Simulation summary

We ran ωB97M-V//ωB97X-D3(BJ) on the gas-phase ion-pair process e⁻ + IrCl2(OH) → IrCl2⁺ + OH⁻ + e⁻ (remark: not checked against measurements; a ground state's spin is unsure) and found that its thermochemical threshold Eth(0 K) is 10.84 eV.

When the gas-phase dissociative electron attachment e⁻ + SnH2Et → SnHEt + H⁻ is calculated with B2GP-PLYP-D3(BJ)//ωB97X-D3(BJ) (remark: not checked against measurements), the thermochemical threshold Eth(0 K) is 1.41 eV.

We ran ωB97M-V//ωB97X-D3(BJ) on the gas-phase dissociative ionization e⁻ + Ta(NtBu) → Ta + NtBu⁺ (rearranged) + 2 e⁻ (remark: not checked against measurements; unsure, as CCSD(T) disagrees; an atom's spin-orbit lowering may be too small) and found that its thermochemical threshold Eth(0 K) is 11.51 eV.

We ran r²SCAN-D4//ωB97X-D3(BJ) on the dissociative (e,2e) reaction of gas-phase SeF3 leading to neutral SeF2 and the F⁺ ion (remark: not checked against measurements) and found that its thermochemical threshold Eth(0 K) is 20.53 eV.

We ran r²SCAN-D4//ωB97X-D3(BJ) on the gas-phase dissociative electron attachment e⁻ + SeCl(OEt) → SeCl⁻ + OEt (remark: not checked against measurements; a structure keeps a stray imaginary mode) and found that its thermochemical threshold Eth(0 K) is -0.16 eV.

When F atom elimination from SbF3 upon gas-phase electron capture to leave the SbF2⁻ anion is calculated with ωB97M-V//ωB97X-D3(BJ) (remark: not checked against measurements), the thermochemical threshold Eth(0 K) is 3.52 eV.

We ran CCSD(T)//ωB97X-D3(BJ) on the gas-phase dissociative electron attachment e⁻ + Ti(vinyl)Cl3 → TiCl3⁻ + C2H3 (remark: not checked against measurements; some of this molecule's thresholds have a large triples correction) and found that its thermochemical threshold Eth(0 K) is 0.76 eV.

We ran CCSD(T)//ωB97X-D3(BJ) on the gas-phase dissociative ionization e⁻ + SnMe2(OMe) → SnMe2 + OCH3⁺ (rearranged) + 2 e⁻ (remark: not checked against measurements) and found that its thermochemical threshold Eth(0 K) is 9.43 eV.

We ran ωB97M-V//ωB97X-D3(BJ) on the gas-phase ion-pair formation e⁻ + GeH(NMe2)2 → GeH(NMe2)⁺ + NMe2⁻ + e⁻ (remark: not checked against measurements) and found that its thermochemical threshold Eth(0 K) is 9.06 eV.

We ran PBE0-D3(BJ)//ωB97X-D3(BJ) on the gas-phase dissociative electron attachment e⁻ + TiCl3(NEt2) → TiCl2(NEt2)⁻ + Cl (remark: not checked against measurements) and found that its thermochemical threshold Eth(0 K) is 2.88 eV.

When the gas-phase dissociative electron attachment e⁻ + AsOCl → AsO + Cl⁻ is calculated with PBE0-D3(BJ)//ωB97X-D3(BJ) (remark: not checked against measurements), the thermochemical threshold Eth(0 K) is -0.04 eV.

When the gas-phase dissociative electron attachment e⁻ + InMe2(OMe) → InMe(OMe) + CH3⁻ is calculated with B2GP-PLYP-D3(BJ)//ωB97X-D3(BJ) (remark: not checked against measurements), the thermochemical threshold Eth(0 K) is 2.59 eV.